First-principles data

r2SCAN gives the (001) surface of TiSe (space group Pnma) (6.3 Å film) a surface energy of 0.85 J/m2.
PBEsol gives In3NAs2(100) surface (space group #44) (4.0 Å thin film) a surface energy of 0.48 J/m2.